* monoclinic TiHfGe2O8 (P2): DFT (LDA) calculated maximum bandgap in the neighbourhood of the Fermi energy 2.528 eV, calculated gap between the highest occupied and lowest unoccupied levels 2.528 eV
* B1 MgSe, In atom occupying a Mg lattice site (In_Mg), 1 of 27 replaced: DFT-HSE06 calculated maximum bandgap in the neighbourhood of the Fermi energy 1.826 eV, calculated gap between the highest occupied and lowest unoccupied levels 0.000 eV; vs observed: undoped MgSe (zinc blende, F-43m): band gap 4.05 eV (300 K)
* rhombohedral GaScN2 (R-3m), neutral missing Sc atom (v_Sc), 28-atom supercell: DFT-HSE06 calculated maximum bandgap in the neighbourhood of the Fermi energy 2.004 eV, calculated gap between the highest occupied and lowest unoccupied levels 0.000 eV, total magnetization of the cell 3 Bohr magnetons, largest local spin magnetic moment μ_spin 0.313 Bohr magnetons
* orthorhombic AgYBaSSe2 (Cmcm), Sb atom occupying a Se lattice site (Sb_Se), 1 of 12 replaced: DFT-PBEsol (remark: doubtful) calculated maximum bandgap in the neighbourhood of the Fermi energy 0.665 eV
* 3R-InSe, Rh atom occupying a Se lattice site (Rh_Se) (site 2 of 2), 1 of 14 replaced: HSE06+D3(BJ) calculated maximum bandgap in the neighbourhood of the Fermi energy 1.190 eV, calculated gap between the highest occupied and lowest unoccupied levels 0.000 eV; vs observed: undoped InSe (γ, R3m): band gap 1.29 eV
* TiIrCoSi (F-43m): HISS (remark: not the ground state) calculated maximum bandgap in the neighbourhood of the Fermi energy 1.307 eV, calculated gap between the highest occupied and lowest unoccupied levels 1.307 eV, largest local spin magnetic moment μ_spin 1.808 Bohr magnetons
* trigonal ZnCd3S3Te (P3m1): DFT-HSE06 calculated maximum bandgap in the neighbourhood of the Fermi energy 0.621 eV, calculated gap between the highest occupied and lowest unoccupied levels 0.621 eV
* orthorhombic La2MgBaO5 (Immm): DD-RSH-CAM calculated maximum bandgap in the neighbourhood of the Fermi energy 5.280 eV, calculated gap between the highest occupied and lowest unoccupied levels 5.280 eV
* sodalite-type Al6Ca4O13: DFT (LDA) calculated maximum bandgap in the neighbourhood of the Fermi energy 3.951 eV, calculated gap between the highest occupied and lowest unoccupied levels 3.951 eV
* orthorhombic HfSrO3 (Cmcm): DFT-HSE06 calculated maximum bandgap in the neighbourhood of the Fermi energy 5.528 eV, calculated gap between the highest occupied and lowest unoccupied levels 5.528 eV; vs observed: HfSrO3 (cubic perovskite, Pm-3m): band gap 6.1 eV
* HfS3 (P21/m): DFT-HSE06 calculated maximum bandgap in the neighbourhood of the Fermi energy 1.967 eV, calculated gap between the highest occupied and lowest unoccupied levels 1.967 eV; vs observed: optical gap 2.8 eV (ZrSe3 type, optical absorption)
* trigonal ZrHf4S6Se4 (P3m1), neutral Zr antisite on the Hf site (Zr_Hf) (site 2 of 4), 45-atom supercell: optPBE-vdW calculated maximum bandgap in the neighbourhood of the Fermi energy 0.615 eV, calculated gap between the highest occupied and lowest unoccupied levels 0.615 eV
* triclinic BiSrNO5 (P1): vdW-DF2 calculated maximum bandgap in the neighbourhood of the Fermi energy 2.079 eV, calculated gap between the highest occupied and lowest unoccupied levels 2.079 eV
* monoclinic W2LuKO8 (C2/c): DFT-r2SCAN calculated maximum bandgap in the neighbourhood of the Fermi energy 4.010 eV, calculated gap between the highest occupied and lowest unoccupied levels 4.010 eV
* monoclinic MgH4O2At2 (C2/m): mBJ calculated maximum bandgap in the neighbourhood of the Fermi energy 4.227 eV, calculated gap between the highest occupied and lowest unoccupied levels 4.227 eV
* VSe (Cmcm), Cu substituting for V, 1 in 16: DFT-HSE06 (remark: doubtful: the moment doesn't fit the electron count, so bands are partly filled on this k-mesh) calculated maximum bandgap in the neighbourhood of the Fermi energy 2.059 eV, calculated gap between the highest occupied and lowest unoccupied levels 0.000 eV, total magnetization of the cell 2.252 Bohr magnetons, largest local spin magnetic moment μ_spin 2.560 Bohr magnetons